First-principles data

crystal; case; functional; remark; core-level Co 2p3/2 binding energy (from the Fermi level, calibrated to one measured line) [eV]
clean Si-Co-Si trilayer-terminated CoSi2(111); "surface Co atom (bonded to H and 7 Si; 0.5 Å below the adsorbate-free surface's top heavy atom) beside reacted SiH4 (split into SiH3 (on Co) and H (on Co and Si)), 0.91 nm⁻² coverage"; RPBE ΔSCF on r2SCAN+rVV10 geometries; "its lab check passed, but had no case like this; its calibration, in a metal, may not carry over; other products may be lower"; 778.49
clean (0001) surface of cobalt; "surface Co atom (bonded to 9 Co, and to 2 C of the adsorbate; 0.1 Å above the adsorbate-free surface's top heavy atom; one of 2 alike) beside reacted PhSH (split into C6H5S (on Co) and H (on Co)), 1.19 nm⁻² coverage"; r2SCAN ΔSCF on r2SCAN+rVV10 geometries; "its lab check passed, but had no case like this; its calibration, in a metal, may not carry over; other products may be lower; about the mean of a spin-split line"; 778.37